Computed values

Pb single atom on pristine GaSe monolayer, free-standing by r²SCAN+rVV10 (remark: not checked against measurements; the top is a crossing of two electronic states) => barrier to pass through the sheet from where it lands 1.76 eV
Al adatom on free-standing 1H-WS2 monolayer with a WS_3 vacancy cut from the upper face, one W removed with three of its S neighbours by rev-vdW-DF2 on r²SCAN+rVV10 geometries (remark: not checked against measurements; leaving the opening costs more) => barrier to pass through the sheet from where it lands (from above) 1.40 eV, barrier to pass through the sheet from where it lands (from below) 0.01 eV
one Br atom on free-standing monolayer h-BN with a single N vacancy, the relaxed defect's two sides differ, and one is called the upper by HSE06-D3(BJ) on r²SCAN+rVV10 geometries (remark: r2SCAN+rVV10 missed the one such barrier measured; the atom probably desorbs more easily than it passes; assumes that the spin changes freely; partly strain, at r2SCAN+rVV10's lattice constant) => barrier to pass through the sheet from where it lands (from above) 6.57 eV, barrier to pass through the sheet from where it lands (from below) 6.57 eV
single Cu atom on suspended single-layer 1T-ZrS2 with one V_S in the top face by HSE06+rVV10 on r²SCAN+rVV10 geometries (remark: not checked against measurements) => barrier to pass through the sheet from where it lands (from above) 1.50 eV, barrier to pass through the sheet from where it lands (from below) 1.08 eV